| Compound | Theory | Distance d to the binding site [Å] | Vacuum-level shift ΔE_vac [eV] |
|---|---|---|---|
| N₂ bound to the (001) face of NaF strained by −1% | PBE-D3 | 2.68 | -0.029 |